Computed values

Crystal & Space group & Case & Functional & Remark & Result \\
\hline
CH adsorbed on Ni(111) & - & in-plane cell area 0.85 nm² & RPBE//rev-vdW-DF2 & not checked against measurements & E_form per adsorbate (mean, 14.2 nm⁻², reference states CH4(g), H2(g)) 1.99 eV; E_form per adsorbate (mean, 15.3 nm⁻², reference states CH4(g), H2(g)) 2.08 eV; E_form per adsorbate (mean, 16.5 nm⁻², reference states CH4(g), H2(g)) 2.19 eV; E_form per adsorbate (mean, 18.9 nm⁻², reference states CH4(g), H2(g)) 2.39 eV \\
CuAl2 & I4/mcm & free-standing 1.7 nm thick (100) film, 17 atomic layers, both faces Al-terminated and cut 1.09 Å above the next Al layer, 300 K, current along [010] & r2SCAN & not checked against measurements & width-normalized ballistic conductance at ΔEF = -0.2 eV 15.7 G₀/nm; width-normalized ballistic conductance at ΔEF = -0.1 eV 16.1 G₀/nm; width-normalized ballistic conductance at ΔEF = +0.1 eV 18.1 G₀/nm; width-normalized ballistic conductance at ΔEF = +0.2 eV 18.0 G₀/nm \\
reaction Mo((CH3)3CN)2(N(CH3)2)2* → Mo((CH3)3CN)(N(CH3)2)2* + (CH3)3CN* on Mo(110) precovered with 4.6 O per nm² & - & in-plane cell area 1.75 nm² & harmonic transition-state theory on optB88-vdW//rev-vdW-DF2 & the same calculation in rev-vdW-DF2 missed its lab check on clean surfaces' barriers; may be too fast, as any rise to the separated fragments isn't counted & base-10 logarithm of the forward reaction rate constant in s⁻¹ at 200 °C 8.1; base-10 logarithm of the forward reaction rate constant in s⁻¹ at 300 °C 9.0; base-10 logarithm of the forward reaction rate constant in s⁻¹ at 400 °C 9.6; log10 of the reactive sticking probability at 300 °C, assuming no blocking by the layer 0.0 \\
a 5-atom Al cluster on Co(0001) & - & lowest heaped or upright form & RPBE & - & shortest intracluster Al–Al distance 2.67 Å; min. distance to a surface cobalt atom 2.37 Å; sum of the Bader charges of the cluster atoms 3.06 e; net spin magnetization of the cluster by Hirshfeld partitioning 0.3 μB; cluster adhesion energy referenced to the unrelaxed gas-phase cluster in its supported shape (positive means bound) 8.83 eV \\
adsorbate-free W (110) facet & - & surface W atom (bonded to 10 W, and to 2 C of the adsorbate; 0.1 Å above the adsorbate-free surface's top heavy atom; one of 3 alike) beside the adsorbed product of the step aniline → NHPh* + H* (aniline dissociates at a bond to H), surface coverage 0.88 nm⁻² & r²SCAN ΔSCF on r²SCAN+rVV10 geometries & its lab check passed, but had no case like this; the product may have lower forms & W 4f7/2 BE (vs. EF, one-point calibration to experiment) 31.17 eV; ΔEB(W 4f7/2) relative to the substrate line -0.22 eV; initial-state contribution to the W 4f7/2 core-level shift relative to the substrate peak -0.11 eV; final-state relaxation term in BE(W 4f7/2) − BE(substrate W 4f7/2) -0.11 eV \\
wurtzite GaN doped with 16.7% Gd on the cation sites & - & film orientation (0001), 0% biaxial strain, Ga40Gd8N48 simulation cell, one quasi-random structure & LDA & not checked against measurements & static dielectric constant perpendicular to c at fixed strain 11.06; clamped static relative permittivity along the c axis 12.90 \\
Si(110), with one H on each top Si atom & - & etch step (*Si)(*SiH)2SiH + MeOH(g) → (*Si)(*SiH)2Si(OCH3) + H2(g) (MeOH replacing H), 1.25 nm² cell & transition-state theory on r²SCAN+rVV10 & this method missed its lab check on barriers & log10 of the reaction rate per free site in s⁻¹ from the gas phase at 1 Torr and 25 °C -19.2; log10 of the reaction rate per free site in s⁻¹ from the gas phase at 1 Torr and 250 °C -10.2; log10 of the reaction rate per free site in s⁻¹ from the gas phase at 1 Torr and 600 °C -5.2; log₁₀[k(25 °C)/s⁻¹] for reaction from the adsorbed complex -12.4; log₁₀[k(250 °C)/s⁻¹] for reaction from the adsorbed complex -2.2 \\
neutral Cr atom interacting with a neutral La atom in vacuum & - & lowest state found, positive when the dipole vector (− to +) points toward La & scalar-relativistic r²SCAN & - & dipole moment μ at an interatomic distance of 0.7 Å 1.23 D; dipole moment μ at an interatomic distance of 0.8 Å 2.84 D; dipole moment μ at an interatomic distance of 0.9 Å 2.40 D; dipole moment μ at an interatomic distance of 1 Å 1.49 D; dipole moment μ at an interatomic distance of 1.1 Å 1.21 D; dipole moment μ at an interatomic distance of 1.2 Å 0.70 D \\
single N_Ir defect on a site 0.7 Å under the stepped (211) surface of Ir & - & optimized geometry has N off its nominal site & RPBE on rescaled rev-vdW-DF2 geometries & the same calculation in rev-vdW-DF2 missed its lab check on pure metals; metastable, as the impurity lies over 1 eV lower away from the site & reaction energy of N-for-Ir substitution by NH3 gas, with 3/2 H2(g) and solid Ir as by-products 2.65 eV; ΔE_seg (this site minus the equivalent site at 4.6 Å depth) -2.10 eV \\
otherwise H-terminated Ge(110) & - & band of the wag of SiH2 bonded to Ge and Si (one mode per cell) at the reacting site after the step Si2H6(g) → Si2H5* + H* (at two bonded surface atoms (bare Ge and bare Ge)), in-plane cell area of 1.4 nm² & rev-vdW-DF2 & the product may have lower forms & harm. freq. 689 cm^-1 \\
O vacancy in a TaN(001)/amorphous HfO2/TaN(001) stack & - & within the amorphous HfO2 layer, d = 3.7 Å from the electrode's outermost plane, interface 2, 3 Hf neighbours, 8.0×10¹³ cm^-2 & HSE06 & one site in one model & number of electrons transferred from the defect to the electrode (Bader) 0.01; shortest cross-vacancy Hf-Hf distance 3.17 Å \\
gaseous MoOCl(OH)⁻ & - & doublet, anion of: chloro(hydroxo)oxomolybdenum & ωB97X-D3(BJ) & - & zero point energy (ZPE) 0.443 eV; lowest vibrational frequency in the harmonic approximation 124 cm^-1; highest vibrational frequency in the harmonic approximation 3840 cm^-1 \\
reaction chain-C6* → 2 CCC* on Al-terminated γ-TiAl(110) & - & chain-C6: a chain of bare carbon atoms & RPBE//rev-vdW-DF2 & - & forward activation barrier from the adsorbed reactant 1.42 eV \\
amorphous SiO2 with 4.1 OH groups/nm² & - & C atom (in C6H15O3Si; bonded to 2 H, O and C; one of 3 alike) of the adsorbed product of the step O-H* + Si(OEt)4 → O-Si(OEt)3* + EtOH, surface coverage 0.69 nm⁻² & PBEsol ΔSCF on r²SCAN+rVV10 geometries & not checked against measurements; one small patch, and a learned potential made the glass; the surface is metastable, as it has a lower form; the product may have lower forms & core-level C 1s binding-energy shift (relative to C bonded to 2 H, O and C in gaseous Si(OEt)4) -0.02 eV \\
amorphous In2O3 & - & O atom (bonded to 4 In at 2.15 to 2.26 Å), defect-free, quenched sample 2 & LAK on r²SCAN geometries & such values missed their lab check; a learned potential made the glass & NQCC C_Q for ¹⁷O -2.41 MHz \\
neutral In atom interacting with a neutral Pt atom in vacuum & - & different orbitals for different spins, lowest state found & scalar-relativistic r²SCAN & - & mean-square total spin ⟨S²⟩ at a distance of 0.4 Å 0.76; mean-square total spin ⟨S²⟩ at a distance of 0.45 Å 1.02; mean-square total spin ⟨S²⟩ at a distance of 0.5 Å 1.76; mean-square total spin ⟨S²⟩ at a distance of 0.6 Å 0.75; mean-square total spin ⟨S²⟩ at a distance of 0.7 Å 0.76; mean-square total spin ⟨S²⟩ at a distance of 0.8 Å 0.76 \\
tetragonal rutile tin dioxide & - & F_O–N_O complex, lowest formation energy configuration for each q & HSE06 & the supercell may bias an open shell's anisotropy; not checked against measurements & dΔE_f/dε for (001) in-plane biaxial strain (positive in tension), q = +1, εF = 0 at the VBM -40 meV/%; dE_f/dε (uniaxial stress ∥ [100], tensile ε > 0, q = +1, EF = E_VBM) -8 meV/% \\
(001)-oriented SrTiO3/BaTiO3 perovskite superlattice & - & 1 and 1 cation planes in turn, stress-free, space group Cm, pseudocubic axes a ≤ b & PBEsol on r²SCAN+rVV10 geometries & not checked against measurements & average titanium Born charge along a 6.68 e; mean Born charge of titanium in the b direction 6.68 e; mean titanium Born dynamical charge along c 6.71 e; average oxygen Born charge along a -3.12 e; mean Born charge of oxygen in the b direction -3.12 e; mean oxygen Born dynamical charge along c -3.13 e \\
Al(CH3)2ClF(ads) on RuAl(100) with Al termination & - & - & rev-vdW-DF2 & this method missed its lab check & ΔEf (vs. Al(s), CH4(g), HCl(g), HF(g), H2(g)) -3.89 eV \\
HfSi (hafnium monosilicide) & Pnma, no. 62 & Si-rich by 0.2 at.% & r²SCAN + dilute-defect thermodynamics & this method missed its lab check on diffusion in compounds; a lower path may exist & effective activation energy for diffusion along b via the Si antisite-vacancy pair at 300 °C (formation + migration) 3.10 eV; effective activation energy for diffusion via Hf interstitials along the b axis at 300 °C (formation + migration) 11.52 eV \\
ZrO2 (zirconia) & Pca2_1, no. 29 & point defect Gd_Zr & DD-RSH-CAM & this method missed its lab check & maximum stable charge state, q_max 1 e; q_min (lowest stable charge state) -1 e \\
an isolated pair of neutral Xe and Ta atoms & - & lowest electronic state found, head-on collision, by centre-of-mass energy & scalar-relativistic ωB97M-V & not checked against measurements; lacks spin-orbit coupling, which matters here & minimum approach distance at an energy of 1 eV 2.531 Å; minimum approach distance at an energy of 3 eV 2.235 Å; minimum approach distance at an energy of 10 eV 1.916 Å; minimum approach distance at an energy of 30 eV 1.617 Å; minimum approach distance at an energy of 100 eV 1.292 Å \\
InGaZnO4 (amorphous, quench rate = 3 K/ps) & - & O atom (bonded to 2 In and 1 Ga; to 1 In and 1 Ga without the defect; 3.40 Å from the defect) at an O vacancy holding one H (charge -1; as H on metal; the missing O was bonded to 2 In, 1 Ga and 1 Zn; nearest metals Zn at 1.7 Å, Ga at 1.7 Å, In at 2.0 Å, In at 2.3 Å and Zn at 3.2 Å) & r2SCAN & not checked against measurements; a learned potential made the glass; it may ionize in a larger cell; metals trap two of the electrons, and in HSE06 such forms are almost never as stable as charge +1; without the cell's charged background, about 0.2 eV higher per unit of positive charge; with the core hole its sign may differ & O 1s binding energy shift in the initial-state approximation, relative to the O mean in the pristine film -0.23 eV; initial-state O 1s core-level shift (CLS) from the same atom's binding energy in the pristine structure 0.42 eV \\
gas-phase dissociation Mo(cod)(CO)4 → Mo(cod)(CO)3 + CO & - & cod: 1,5-cyclooctadiene & ωB97M-V//ωB97X-D3(BJ) & not checked against measurements & ΔE_diss(0 K) 1.51 eV \\
TiC (titanium carbide) & Fm-3m, no. 225 & boron trapped by the titanium vacancy, B next to 4 C, host C displaced off the lattice sites, including the vacancy's formation, B taken from B2H6 with release of H2, removed Ti referred to the pure element & PBEsol on rescaled r²SCAN geometries & not checked against measurements & E_sol (no ZPE) 4.98 eV; E_sol incl. r2SCAN ZPE 4.66 eV \\
gas-phase HfCl3(NCO) fragmenting into HfCl2(NCO) and atomic chlorine & - & - & B2GP-PLYP-D3(BJ)//ωB97X-D3(BJ) & not checked against measurements & ΔE_diss(0 K) 5.31 eV \\
thermal ALD of CoSi on Co/Si-terminated CoSi(100) from Co(Me-amd)2, then SiH3CH3 & - & doses: 10 Pa for 2 s then 100 Pa for 10 s, with 5 s purges, Me-amd: N,N'-dimethylacetamidinate & a mean-field microkinetic model on r²SCAN+rVV10//rev-vdW-DF2 (worse than guessing on published processes) & this model missed its lab check; growth from the precursor alone may be false; the precursor already loosens a ligand as it lands; the model has no sink for the precursor's carbon, so any that stays limits growth; the precursor may be bound too weakly, as this method favours another spin; the slab's lower magnetic state isn't used; no growth of CoSi, with solid Si3N4 favoured; that may be false, as this functional puts deposition too far uphill; not yet steady & net Co loading per cycle at T = 100 °C 0.00 atoms/nm²; net Si loading per cycle at T = 100 °C 0.0068 atoms/nm² \\
dissociation of adsorbed AlH2I into adsorbed AlH2 and I on the Al/Co-terminated CoAl(110) surface & - & - & rev-vdW-DF2 & the saddle is mainly another motion than the bond's breaking & r(Al···I) of the scissile bond in the transition structure 2.54 Å; magnitude of the TS imaginary frequency with the slab atoms held fixed 36 cm^-1; total net Bader charge of the adsorbed species in the TS geometry 0.13 e; ZPE correction to the forward barrier 0.02 eV \\
water attack on cluster-modeled SiO2 (SiF3-OSi(OH)2F) with Si-O bond rupture in aqueous solution & - & in neat water with 3 additional explicit waters, associative route & PBE0-D3(BJ)/SMD//B3LYP-D4 & this method missed its lab check & ΔG of the reactant complex vs. separated reactants (25 °C) 5.9 kJ mol⁻¹; Gibbs energy of activation Δ‡G for TS1 measured from the isolated reactants (formation of the Si-O bond, 25 °C) 14.9 kJ mol⁻¹; Gibbs energy change from the separated reactants to the first intermediate (adduct) at 25 °C -3.2 kJ mol⁻¹; ΔG of TS2 vs. separated reactants (H transfer, 25 °C) -0.1 kJ mol⁻¹; relative Gibbs energy of the adduct INT2 (25 °C, separated reactants as zero) -2.2 kJ mol⁻¹; G_rel of the 3rd intermediate (adduct, T = 25 °C, zero at isolated reactants) 20.0 kJ mol⁻¹ \\
gas-phase ion-pair formation e⁻ + MnMe(CO) → MnMe⁻ + CO⁺ + e⁻ & - & - & CCSD(T)//ωB97X-D3(BJ) & not checked against measurements; spin-contaminated; a structure keeps a stray imaginary mode & 0 K thermochemical threshold energy 13.64 eV \\
wurtzite AlN alloyed with Sr and Zr at 8.33% and 8.33% of the cation sites, respectively & - & zero stress, one Al40Sr4Zr4N48 special quasirandom structure (SQS) & r²SCAN+rVV10 & this method missed its lab check & electromechanical coupling factor kt² 6.7 % \\
non-crystalline In–Ga–Zn oxide with [In]:[Ga]:[Zn] = 2:1:2 & - & O atom (bonded to 2 In, 1 Ga and 1 Zn at 2.02 to 2.12 Å), sample 2, generated by quenching, no defect introduced & r²SCAN with semicore states & such values missed their lab check; a learned potential made the glass & NQCC C_Q for ¹⁷O -1.29 MHz \\